GFN1-xTB (tight binding) gives a sheet of WMo2ReS8 (-1% uniaxial strain along a shortest lattice vector) a calculated band-gap energy of 0.00 eV.

PBEsol+DMFT gives Cu₂CrGeSe₄ (No. 121) (-3% (001) biaxial strain) a calculated band-gap energy of 0.00 eV.

DFT (LDA) gives In8NAs7 (R3) (+3% shear strain between [1-100] and [0001]) a calculated band-gap energy of 0.00 eV.

hybrid DFT (HSE06) gives K₆Na₆BiAs₃ (No. 8) a calculated band-gap energy of 0.50 eV.